First-principles data

We ran optB88-vdW//r2SCAN+rVV10 on the reaction CoCp(CO)2 → Co(C5H5)(CO)* + CO (CoCp(CO)2 = dicarbonyl(cyclopentadienyl)cobalt) on a-HfO2 slab with 6.7 surface OH per nm² (1.19 nm² cell) (remark: not checked against measurements; one patch of a glass that a learned potential made; other bonds change too) and found that its reaction energy (from the separated reactants to the adsorbed products) is 0.16 eV, its reaction energy (from the separated reactants to the separated products) is 0.45 eV and its desorption energy of the gaseous product is 0.29 eV.